gaseous SiHI, name: iodosilylene | ωB97M-V without VV10//ωB97X-D3(BJ) (remark: not checked against measurements) | electronic contribution to the mean static polarizability 10.2 Å³
gas-phase dissociative ionization e⁻ + Si(vinyl)Cl2 → SiCl2⁺ + C2H3 + 2 e⁻ | ωB97M-V//ωB97X-D3(BJ) (remark: not checked against measurements) | thermodynamic threshold (T = 0 K) 11.86 eV